Ag3AuNi6Sn2 [P3m1]
functional: LAK
remark: doubtful: it includes the strain energy of another functional's geometry
formation energy: 0.19 eV atom⁻¹